{"formula": "TiO2 in its rutile form", "case": "(100) film strained 25% of the way to the lattice of WO2, space group C2", "xc": "GGA-PBEsol", "remark": "not checked against measurements; its symmetry isn't settled", "lowest Γ-point optical phonon frequency (24-atom cell, no LO-TO splitting) [1/cm]": 10, "highest Γ-point optical phonon frequency (24-atom cell, without LO-TO splitting) [1/cm]": 793}
{"formula": "isolated system of one neutral germanium atom and one neutral lead atom", "case": "lowest electronic state found, spin-unrestricted", "xc": "scalar-relativistic Hartree-Fock", "remark": "unlike r2SCAN's", "number of unpaired electrons (nα − nβ) at r = 0.4 Å": 2, "number of unpaired electrons (nα − nβ) at r = 0.45 Å": 2, "number of unpaired electrons (nα − nβ) at r = 0.8 Å": 2}
{"formula": "isolated system of one neutral ruthenium atom and one neutral indium atom", "case": "lowest electronic state found, spin-unrestricted", "xc": "scalar-relativistic CCSD(T)", "remark": "unlike r2SCAN's", "number of unpaired electrons (nα − nβ) at r = 1.8 Å": 1}
{"formula": "bare Ru(0001) slab", "case": "reaction Ru(dmbd)(CO)3 → C9H9O3Ru* + H* (by C-H scission; Ru(dmbd)(CO)3 = tricarbonyl(2,3-dimethylbutadiene)ruthenium) at a full inhibitor layer of ethanol (bound by EtOH → C2H5O* + ½ H2; 5.7 per nm²), less one molecule per cell,, 1.57 nm² cell, gas at 10 Pa", "xc": "transition-state theory on optB88-vdW//r2SCAN+rVV10", "remark": "not checked against measurements; an unconfirmed saddle; assumes that the H is carried off; the inhibitors move aside, over an unknown barrier; with estimated vibrations", "log10 of the net rate per site in s⁻¹ at 150 °C, for this reaction in the absence of competing ones": -14.3, "log10 of the net rate per site in s⁻¹ at 250 °C, for this reaction in the absence of competing ones": -12.1, "log10 of the net rate per site in s⁻¹ at 350 °C, for this reaction in the absence of competing ones": -10.6}
{"formula": "amorphous SiO2 with 4.1 OH per nm²", "case": "reaction [C3H8Si]H* + RuO4 → [C3H8Si]ORuO2(OH)* at a full inhibitor layer of (dimethylamino)trimethylsilane (bound by SiMe3(NMe2) + H* → SiC3H9* + C2H7N; 2.8 per nm²), 1.45 nm² cell", "xc": "rev-vdW-DF2//r2SCAN+rVV10", "remark": "not checked against measurements; one patch of a glass that a learned potential made; the slab has a lower form", "reaction energy to the adsorbed products, relative to the separated reactants [eV]": -0.46}
{"formula": "the reaction Al(CH3)Cl* → Al(CH3)* + Cl* on Co(0001)", "xc": "r2SCAN+rVV10//rev-vdW-DF2", "remark": "the same calculation in rev-vdW-DF2 missed its lab check", "barrier height from the adsorbed reactant to the transition state [eV]": 0.01}
{"formula": "α-aluminum(III) oxide", "sg": "R-3c", "case": "Mo dopant on an Al site, charge +3, no free-carrier scattering, 1e20 defects/cm³, averaged over directions", "xc": "r2SCAN + T-matrix and Boltzmann transport", "remark": "this method missed its lab check on dopants that give free carriers; may not be converged in the phonon mesh", "LTC at 300 K with the defect modelled solely by its mass difference ΔM [W/(m K)]": 31.7}
{"formula": "gas-phase dissociation GeCpMe3⁻ (in loosely held pieces) → GeCpMe2 + CH3⁻", "xc": "ωB97M-V//ωB97X-D3(BJ)", "remark": "not checked against measurements; the ion is at best metastable", "ΔE of dissociation at 0 K [eV]": 2.82}
{"formula": "an isolated pair of neutral Mg and Cl atoms", "case": "lowest electronic state found, relative to the separate atoms", "xc": "scalar-relativistic CCSD(T)", "remark": "not checked against measurements", "two-body interaction energy at 0.4 Å separation [eV]": 997.4, "two-body interaction energy at 0.45 Å separation [eV]": 755.6, "two-body interaction energy at 0.5 Å separation [eV]": 558.5, "two-body interaction energy at 0.6 Å separation [eV]": 314.7, "two-body interaction energy at 0.7 Å separation [eV]": 189.2, "two-body interaction energy at 0.8 Å separation [eV]": 120.9}
{"formula": "glassy InGaZnO4", "case": "O atom (bonded to 3 Ga; 2.89 Å from the defect) at an O vacancy holding one H (charge +1; as H on metal; the missing O was bonded to 1 In, 1 Ga and 1 Zn; nearest metals Ga at 1.8 Å, Zn at 2.1 Å, In at 2.4 Å, Zn at 3.0 Å and Ga at 3.5 Å)", "xc": "r²SCAN", "remark": "such values missed their lab check; a learned potential made the glass; includes a lasting rearrangement of the glass", "¹⁷O quadrupolar coupling constant C_Q [MHz]": 6.04, "asymmetry parameter η of the electric field gradient tensor": 0.28}
{"formula": "gas-phase formation of SiH(CH3)3 and CH3SiH2SiH3 from Si(CH3)4 and Si2H6 via ligand exchange", "xc": "r2SCAN-D4//ωB97X-D3(BJ)", "remark": "not checked against measurements", "ΔHr(T = 298 K) [kJ/mol]": 7.1}
{"formula": "4H-carborundum", "case": "Be dopant on a C site, on the quasi-cubic site of C, net spin 3 μB at charge +1 and 2 μB at charge 0", "xc": "r2SCAN + one-dimensional multiphonon theory with HSE06 coupling", "remark": "one charge is never the lowest (negative U); the same atoms are lower as another defect; the spin is unsure; from an extrapolated curve; other routes probably dominate; such values missed their lab check badly, and real capture can be far faster", "electron capture cross section by direct multiphonon emission at 300 K for the defect in charge state +1 [cm²]": 1.6e-22}